Q: What does HSE06 + transition-state theory with a kT/h prefactor give for a C DB with three Si nearest neighbours near the interface of SiO2/4H-SiC, polar faces (0.8 Å into the 4H-SiC from interface 2, the C face, (000-1), of 4H-SiC against SiO2, total charge +1, reaction: C-H + H on an anion → bare C + H2) (remark: one path at one site in one model; this method missed its lab check)?
A: The log10 k_f (k_f in s⁻¹, ZPE-corrected) at 125 °C is -33.8, the log10 k_f (k_f in s⁻¹, ZPE-corrected) at 400 °C is -14.5, the common logarithm of the zero-point-corrected back-reaction rate in s⁻¹ at 125 °C is 7.0 and the common logarithm of the zero-point-corrected back-reaction rate in s⁻¹ at 400 °C is 9.6.

Task: estimate the r²SCAN result for F on O's site in amorphous In-Ga oxide (In:Ga = 3:1) (charge -1, as a fluoride ion, with two electrons trapped near it, with F bonded to In at 2.24 Å, In at 2.26 Å, In at 2.31 Å) (remark: a learned potential made the glass; in a larger cell the conduction band may take its electrons).
Answer: highest harmonic LVM wavenumber of the defect in a rigid host 326 cm-1 and QTAIM charge of that F atom -0.80 e

Task: estimate the r²SCAN result for a Zn atom (bonded to 4 O; 3.07 Å from the defect) at interstitial H (charge -1; as H on metal; nearest metals Zn at 1.6 Å, Zn at 1.7 Å, Ga at 2.7 Å, Zn at 3.1 Å and In at 3.1 Å) in amorphous InGaZnO4 of low density (5.24 g/cm³) (remark: not checked against measurements; a learned potential made the glass; usually not the lowest form at this charge; without the cell's charged background, about 0.2 eV higher per unit of positive charge; with the core hole its sign may differ).
Answer: Zn 1s binding energy shift in the initial-state approximation, relative to the Zn mean in the pristine film -0.05 eV and initial-state chemical shift of the Zn 1s XPS binding energy from the same atom's defect-free value 0.08 eV

Q: What does rev-vdW-DF2 give for O_Cu in Cu(110) (site depth 1.2 Å) (optimized geometry has O off its nominal site) (remark: this method missed its lab check on pure metals; metastable, as a structure with a displaced host atom lies lower)?
A: The E_sub (O from H2O(g) − H2(g), Cu to Cu(s)) is 1.03 eV and the segregation energy E_seg with respect to the same type of site at a depth of 3.7 Å (negative if this site is favoured) is -1.49 eV.

Q: What does LDA give for Cd-doped polar orthorhombic HfO2 (Pca2₁) with Cd on 6.25% of cation sites and charge-compensating vacancies on 3.12% of O sites (0 GPa, Hf30Cd2O62 quasirandom supercell, single configuration, single domain, 1-axis on the long axis, 3-axis on the polarization vector as defined from cubic fluorite) (remark: not checked against measurements)?
A: The piezoelectric stress coefficient e33 is -1.22 C m⁻², the piezoelectric stress coefficient e31 is -0.92 C m⁻², the piezoelectric stress coefficient e32 is -1.29 C m⁻², the piezoelectric stress coefficient e15 is -0.06 C m⁻² and the piezoelectric stress coefficient e24 is 0.58 C m⁻².

Task: estimate the GGA-PBEsol result for P segregant at the N-terminated Mo(110)/TiN(111) coincidence interface (solute coverage 1 atom per 0.98 nm², 14:13 coincidence cell, 0.8° rotation, TiN strained 0.2% and -2.7%) (remark: the same calculation in r2SCAN missed its lab check; an idealized interface, with no sites tried inside the TiN; the fracture surfaces are metastable).
Answer: ΔW_sep per solute atom (Rice-Wang), solute on the TiN fracture surface, negative for embrittlement -2.16 eV

Task: estimate the vdW-DF2 result for WF6 on an otherwise clean Ti(0001) surface (coverage 0.84 per nm², reacted: split into WF2 (on Ti) and 4 × F (on Ti), 4 W-F bonds opened) (remark: the same calculation in r2SCAN+rVV10 missed its lab check; other products may be lower).
Answer: adsorption energy of the reacted state relative to the gas-phase molecule (negative if exothermic) -10.22 eV

Task: estimate the PBEsol ΔSCF on r2SCAN+rVV10 geometries result for an N atom (in C8H24N4Ta; bonded to 2 C and Ta, and to Mo of the surface; one of 3 alike) of the adsorbed product of the step Ta(NMe2)5 → Ta(NMe2)4* + NMe2* on bare (110)-oriented molybdenum surface (0.89 nm⁻² coverage) (remark: its lab check passed, but had no case like this; the product may have lower forms).
Answer: N 1s BE (vs. E_F, one-point calibration to experiment) 399.32 eV

Task: estimate the DD-PBE0 result for N occupying the oxygen site in amorphous 5:1:3 In-Ga-Zn oxide (O site, original bond lengths 1.88 Å (Ga) and 2.16, 2.18, 2.23 Å (In)) (remark: a learned potential made the glass; not checked against measurements, and a related check on crystals missed; a single hole may be bound too weakly; one site in one model).
Answer: effective electron–electron correlation energy U -0.09 eV

Task: estimate the ωB97M-V/SMD//B3LYP-D4 result for the aqueous cleavage of the Si-N bond of SiH-NH at a corner of the cage Si4(NH)6, whose other corners bear H (a cluster model of silicon nitride) by acid hydrolysis with H3O⁺ (3 extra explicit H2O, [etchant] = 1 M, associative pathway) (remark: this method missed its lab check; a structure keeps a stray imaginary mode).
Answer: electronic energy of the second intermediate (adduct) relative to the isolated reactants -93.3 kJ mol⁻¹

Q: What does r2SCAN with a full core hole give for an O atom (neighbours Ga at 1.82 Å (which has 4 O), Zn at 1.89 Å (4 O), Zn at 2.03 Å (4 O)) in amorphous multicomponent oxide with In, Ga and Zn cations in a mole ratio of 1:1:2 (melt-quench model no. 3, without defects, 1 eV smearing, energy calibration from the experimental ZnO peak position) (remark: such values missed their lab check; a learned potential made the glass)?
A: The photon energy at which the O K-edge absorption cross section first reaches 0.25 Mb is 532.35 eV, the absorption-weighted mean photon energy ⟨E⟩ at the O K edge from 528 to 548 eV is 538.42 eV and the position of the only O K-edge absorption peak is 536.3 eV.

Q: What does r2SCAN+rVV10 give for the band of the rock of CH2 bonded to C and Si (mixed with the rock of CH2 bonded to two C; one mode per cell) at the reacting site after the step Si-H* + Si(nPr)Cl3 → Si-Si(nPr)Cl2* + HCl on Si(100)-(2×1) with the dangling bond of each dimer atom saturated by H (slab model with a cell area of 1.2 nm²) (remark: the product may have lower forms)?
A: The ν̃_harm is 687 cm-1.

Q: What does B2GP-PLYP-D3(BJ)//ωB97X-D3(BJ) give for the gas-phase dissociation Co(O)H → CoO + H (remark: not checked against measurements; spin-contaminated)?
A: The BDE(0 K) is 3.11 eV.

Task: estimate the GGA-PBEsol result for W_3/θ-TaN(0001) with 1 ML NH occupying the next N sites (lowest-energy geometry found, no chemical reaction with the support) (remark: the same calculation in r2SCAN+rVV10 missed its lab check; rests on an intact structure that is metastable against reacting with the surface; an idealized termination).
Answer: E_b/n relative to isolated adatoms (positive = attractive) 0.80 eV, binding energy of one atom to the rest of the adsorbed cluster, relative to an isolated adatom (positive if bound) 1.75 eV, energy per atom relative to the bulk metal 3.26 eV and cohesive energy per atom of the adsorbed cluster, including its bonding to the surface, vs. free atoms (positive = bound) 5.89 eV

Task: estimate the ωB97X-D3(BJ) result for gaseous cyclopentanone⁺ (doublet, cation of: cyclopentanone).
Answer: lowest integrated Hirshfeld spin density on a single CH2 group 0.03 and max. Hirshfeld spin population per CH2 group 0.14

Task: estimate the PBE0-D3(BJ)//ωB97X-D3(BJ) result for the electron-induced cleavage of a free Ni(CO)(PH3) molecule into neutral Ni(PH3), the CO⁺ fragment ion and 2 outgoing electrons (remark: not checked against measurements).
Answer: thermodynamic energy threshold E_thr at 0 K 16.22 eV

Q: What does r²SCAN give for a freestanding 0.67 nm (110) film of W [Im-3m, No. 229] (3 ML, T = 300 K, I ∥ [001]) (remark: not checked against measurements)?
A: The ballistic-limit G/W (chemical potential shift Δμ = -0.2 eV) is 13.3 G₀/nm, the ballistic-limit G/W (chemical potential shift Δμ = -0.1 eV) is 12.1 G₀/nm, the ballistic-limit G/W (chemical potential shift Δμ = +0.1 eV) is 10.8 G₀/nm and the ballistic-limit G/W (chemical potential shift Δμ = +0.2 eV) is 10.9 G₀/nm.

Task: estimate the ωB97M-V//ωB97X-D3(BJ) result for the gas-phase dissociation nPrSH → CH2CH2SH + CH3 (parent molecule: 1-propanethiol) (remark: not checked against measurements).
Answer: BDE(0 K) 3.77 eV

Task: estimate the TASK result for cubic Laves phase LuAl2 (remark: not checked against measurements).
Answer: Fermi surface area (both spin channels included) 21.4 Å⁻², average Fermi velocity 6.02 ×10⁵ m/s and DOS at E_F 0.488 states/(eV atom)

Task: estimate the ωB97X-D3(BJ) result for gaseous Ir(SiH3)(CO)4⁻ (doublet, anion of: tetracarbonyl(silyl)iridium).
Answer: ZPVE 1.529 eV

Task: estimate the rev-vdW-DF2 result for the reaction RhCp(CO)* → Rh(Cp)* + CO* on Rh(111) (remark: this method missed its lab check).
Answer: energy barrier for the surface reaction from the adsorbed initial state 0.23 eV

Task: estimate the HSE result for a S atom occupying an O lattice site (S_O) in quartz (SiO2) [P3221, No. 154] (remark: a charge may not be stable; the carriers may be the host's own).
Answer: lowest value of q among the stable charge states -2 e

Q: What does r2SCAN+rVV10 give for pyrrole adsorbed on bare RuO2(110) (molecularly adsorbed at 0.85 per nm²) (remark: this method missed its lab check; the slab's magnetism is unchecked; the slab's magnetism is probably much exaggerated)?
A: The adsorbate binding energy E_b (more negative = stronger binding) is -2.02 eV.

Task: estimate the optB88-vdW//rev-vdW-DF2 result for COH* on Ru(10-15) (remark: the same calculation in rev-vdW-DF2 missed its lab check).
Answer: reaction energy to form it from the gases CH4, H2O and H2 1.03 eV